r2SCAN meta-GGA gives NiAgY (Imma, no. 74) a ρ_calc of 7.783 g/cm³, a mean distance to the closest neighbouring atom of 2.764 Å, an a-axis length of 5.369 Å, a lattice constant b of 5.545 Å, a c of 7.322 Å and an average distance from the Ag site to its 12 nearest neighbors of 2.919 Å.

PBEsol+DMFT gives Pt3RhCa2 (R-3m, no. 166) a largest persistent d-electron local moment in the paramagnet of 0.058 μB, a maximum equal-time d-shell moment of 1.123 μB and a quasiparticle mass renormalization of 1.055.

HSE06+D3 gives Ga2TeSe (R3m, no. 160) a volume per atom of 28.5 A^3/atom.

DFT (PBEsol) predicts that HfSr2S4 (I4/mmm, no. 139) (remark: doubtful) has an average ε_∞ of 7.446 and a zero-frequency electronic refractive index (directional average) of 2.729.

PET-OMat-S+D3(BJ) (machine-learned potential) gives ZrSHCl (R3m, no. 160) (+1.2% axial strain in the [1-100] direction) (remark: without LO-TO splitting) a top zone-centre optical mode of 1349 1/cm.

HSE06+D3(BJ) predicts that Mo2WS2Se4 (Cm, no. 8) (uniaxial [010] strain of +2.4%, laterally clamped) has a theoretical bandgap of 1.30 eV.

HSE12s gives MoV2N3 (R32, no. 155) a theoretical bandgap of 0.00 eV.

PET-MAD-S 1.6 (machine-learned potential) gives B3N2P (I-4m2, no. 119) (at 12 GPa) a volume per atom of 7.3 A^3/atom.